compound; space group; system; lab value; theory; remark; result
RbGeVCl6; No. 149; -; -; DFT (r2SCAN); doubtful; conduction-band effective mass 5.54 m_e
6R-TaS2; -; Ta-site Pd (site 1 of 2), substitution level 1/8; -; rev-vdW-DF2; -; DOS near EF (about ±0.4 eV) 0.540 states/eV per atom
(11-20)-oriented CeTi2O6 surface; No. 162; film thickness 5.1 Å; bulk CeTi2O6 (C2/m): band gap 2.7 eV; r²SCAN+rVV10; -; computed band-gap energy 1.79 eV
Ra2LuMoO6; No. 225; neutral Lu antisite on the Ra site, supercell of 40 atoms; -; DFT (r2SCAN); -; DOS near EF (about ±0.4 eV) 0.478 states/eV per atom
HgAsP; R3m; (11-20) surface, 3.5 Å film; -; DFT (PBEsol); -; computed band-gap energy 0.00 eV
(10-10)-oriented Fe2PtNi surface; No. 166; film thickness 4.5 Å; -; DFT (r2SCAN); -; net spin moment 1.85 μB/atom
(100)-oriented ordered Hf0.5Ti0.5S2 surface; No. 4; film thickness 17.4 Å; -; HSE12; -; computed band-gap energy 1.56 eV
CdHgZn2Se4; Cm; -; -; DFT (PBEsol); -; "unit-cell edge length a 7.178 Å; lattice constant b 4.145 Å; c lattice constant 13.87 Å; ρ_calc 6.209 g/cm^3; avg. NN distance rNN 2.495 Å; average distance from Se to its 4 nearest neighbors 2.549 Å"